First-principles data

The reaction Sn* + 4 F* + Htfac(g) → Sn vacancy + SnF3(tfac)(g) + HF(g) (tfac = trifluoroacetylacetonate) at a top Sn atom (originally bonded to 5 O and 1 F) on fluorinated rutile SnO2(110) (9.3 F/nm²) (1.29 nm² supercell) was studied in ωB97M-V//r2SCAN+rVV10 (remark: r2SCAN+rVV10 missed its lab check on which materials etch; sensitive to the slab's thickness), where its ΔE_rxn per atom removed (overall reaction) equals 5.64 eV.

The reaction Hf* + 4 F* + 2 NH3(g) → Hf vacancy + HfF2(NH2)2(g) + 2 HF(g) at a top Hf atom (originally bonded to 6 F) on HfF4(100) surface (1.52 nm² supercell) was studied in HSE06-D3(BJ)//r2SCAN+rVV10 (remark: r2SCAN+rVV10 missed its lab check on which materials etch), where its ΔE_rxn per atom removed (overall reaction) equals 5.48 eV.

The reaction In* + 3 F* + CF3COOH(g) → In vacancy + InF2(CF3COO)(g) + HF(g) at a top In atom (originally bonded to 6 F) on InF3(01-12) surface (1.17 nm² supercell) was studied in r2SCAN+rVV10 (remark: this method missed its lab check on which materials etch), where its ΔE_rxn per atom removed (overall reaction) equals 4.53 eV.

Within ωB97M-V//r2SCAN+rVV10, the etch reaction SnF4(s) + 4 CH3COOH(g) → Sn(CH3COO)4(g) + 4 HF(g) of bulk SnF4 in I4/mmm (remark: only r2SCAN+rVV10 has a lab check's verdict) is found to have a ΔE_rxn per atom removed (overall reaction) of 1.37 eV.

Within RPBE//r2SCAN+rVV10, the etch reaction BaF2(s) + 2 HCl(g) → BaCl2(g) + 2 HF(g) of BaF2 (bulk) in Fm-3m (remark: only r2SCAN+rVV10 has a lab check's verdict) is found to have a ΔE_rxn per atom removed (overall reaction) of 2.44 eV.

Within RPBE//r2SCAN+rVV10, the etch reaction ScF3(s) + Htfac(g) → ScF2(tfac)(g) + HF(g) (tfac = trifluoroacetylacetonate) of ScF3 (bulk) in Pm-3m (remark: only r2SCAN+rVV10 has a lab check's verdict) is found to have a ΔE_rxn per atom removed (overall reaction) of 1.90 eV.

Within r2SCAN+rVV10, the etch reaction CuCl2(s) + 2 CF3COOH(g) → Cu(CF3COO)2(g) + 2 HCl(g) of CuCl2 (bulk) in C2/m is found to have a ΔE_rxn per atom removed (overall reaction) of 2.19 eV.

Within rev-vdW-DF2//r2SCAN+rVV10, the reaction Zr* + 4 F* + 4 Zn(C2H5)2(g) → Zr vacancy + Zr(C2H5)4(g) + 4 ZnF(C2H5)(g) at a top Zr atom (originally bonded to 6 F; already out on the surface, 6.4 Å from its lattice site) on fluorinated monoclinic ZrO2(-111), with 18.0 F per nm² (in a rebuilt form of the surface, 1.33 nm² cell) (remark: r2SCAN+rVV10 missed its lab check on which materials etch; the surface has many rebuilt forms, and lower ones may exist; the surface is metastable, as it has a lower form) is found to have a ΔE_rxn per atom removed (overall reaction) of 7.03 eV.

The reaction Al* + 3 F* + 2 PMe3(g) → Al vacancy + AlF3(PMe3)2(g) at a top Al atom (originally bonded to 5 F) on α-AlF3 (11-20) surface (1.39 nm² supercell) was studied in ωB97M-V//r2SCAN+rVV10 (remark: not checked against measurements), where its ΔE_rxn per atom removed (overall reaction) equals 1.94 eV.

The etch reaction 1/2 Fe2O3(s) + 3 HCOOH(g) → Fe(HCOO)3(g) + 1.5 H2O(g) of Fe2O3 (bulk) in R-3c was studied in ωB97M-V//r2SCAN+rVV10 (remark: only r2SCAN+rVV10 has a lab check's verdict; the last uptake includes an O atom's return to its site), where its ΔE_rxn per atom removed (overall reaction) equals 0.87 eV.

The reaction Li* + F* + CH3SH(g) → Li vacancy + Li(SCH3)(g) + HF(g) at a top Li atom (originally bonded to 5 F) on LiF(100) (1.18 nm² cell) was studied in RPBE//r2SCAN+rVV10 (remark: r2SCAN+rVV10 missed its lab check on which materials etch), where its ΔE_rxn per atom removed (overall reaction) equals 4.05 eV.

The etch reaction Ni(s) + 4 CO(g) → Ni(CO)4(g) of Ni bulk crystal in Fm-3m was studied in r2SCAN+rVV10 (remark: not checked against measurements), where its ΔE_rxn per atom removed (overall reaction) equals -2.97 eV.

Within RPBE//r2SCAN+rVV10, the etch reaction GaF3(s) + 3 NH3(g) → Ga(NH2)3(g) + 3 HF(g) of GaF3 (bulk) in R-3c (remark: only r2SCAN+rVV10 has a lab check's verdict) is found to have a ΔE_rxn per atom removed (overall reaction) of 2.64 eV.

Within r2SCAN+rVV10, the reaction Cu* + Br* + 2 NH3(g) → Cu vacancy + CuBr(NH3)2(g) at a top Cu atom (originally bonded to 3 Br) on CuBr(110) surface (1.78 nm² supercell) (remark: not checked against measurements; the whole slab distorted, so it may not be the real surface) is found to have a ΔE_rxn per atom removed (overall reaction) of 0.53 eV.

Within r2SCAN+rVV10, the etch reaction SrF2(s) + 2 HBr(g) → SrBr2(g) + 2 HF(g) of bulk SrF2 in Fm-3m is found to have a ΔE_rxn per atom removed (overall reaction) of 3.82 eV.

Within HSE06-D3(BJ)//r2SCAN+rVV10, the reaction Fe* + 2 Cl* + CH4(g) → Fe vacancy + FeCl(CH3)(g) + HCl(g) at a top Fe atom (originally bonded to 5 Cl) on FeCl2(10-14) surface (1.50 nm² supercell) (remark: r2SCAN+rVV10 missed its lab check on which materials etch; includes a rearrangement of the surface; the vacancy's form may be peculiar to r2SCAN+rVV10) is found to have a ΔE_rxn per atom removed (overall reaction) of 5.48 eV.

The reaction Cd* + 2 F* + Ga(NMe2)3(g) → Cd vacancy + CdF(NMe2)(g) + GaF(NMe2)2(g) at a top Cd atom (originally bonded to 7 F) on CdF2(111) surface (1.50 nm² supercell) was studied in HSE06-D3(BJ)//r2SCAN+rVV10 (remark: r2SCAN+rVV10 missed its lab check on which materials etch), where its ΔE_rxn per atom removed (overall reaction) equals 4.08 eV.

The reaction Zr* + 4 F* + 3 Htfac(g) → ZrF(tfac)3(g) + 3 HF(g) (tfac = trifluoroacetylacetonate) at the added Zr atom (originally bonded to 6 F) on β-ZrF4(100) decorated with a single ZrF4 unit (1.54 nm² supercell) was studied in rev-vdW-DF2//r2SCAN+rVV10 (remark: r2SCAN+rVV10 missed its lab check on which materials etch), where its ΔE_rxn per atom removed (overall reaction) equals 1.32 eV.

The reaction Hf* + 4 F* + Sn(acac)2(g) → Hf vacancy + HfF3(acac)(g) + SnF(acac)(g) at a top Hf atom (originally bonded to 6 F) on HfF4(-111) surface (1.78 nm² supercell) was studied in HSE06-D3(BJ)//r2SCAN+rVV10 (remark: r2SCAN+rVV10 missed its lab check on which materials etch), where its ΔE_rxn per atom removed (overall reaction) equals 2.27 eV.